DFT results

Calculations on monoclinic CaAl$_2$GeO$_6$ (P2$_1$/c) with r²SCAN, averaged at 300 K, over all directions yield an avg. m$_h$* of 4.98 mₑ. Calculations on hexagonal Ra$_2$PbTiO$_6$ (P6$_3$/mmc) with r²SCAN, averaged at 300 K, over all directions yield an avg. m$_h$* of 6.79 mₑ. With r²SCAN+rVV10, averaged at 300 K, we obtain for monoclinic AgAlTeS (Cc) an avg. m$_h$* of 0.67 mₑ. With r²SCAN+rVV10, averaged at 300 K, we obtain for tetragonal Ra$_3$Sn$_2$O$_5$S$_2$ (I4/mmm) an avg. m$_h$* of 0.96 mₑ. With r²SCAN, averaged at 300 K, over all directions, we obtain for orthorhombic K$_2$HfSi$_3$O$_9$·H$_2$O (P2$_1$2$_1$2$_1$) an avg. m$_h$* of 9.34 mₑ. Calculations on orthorhombic ZnIn$_2$As$_2$Br$_2$ (Pmn2$_1$) with r²SCAN, without spin-orbit coupling, averaged at 300 K yield an avg. m$_h$* of 0.88 mₑ. With r²SCAN+rVV10, without spin-orbit coupling, averaged at 300 K, over all directions, we obtain for rhombohedral ZnAlAsSe (R3m) an avg. m$_h$* of 0.52 mₑ.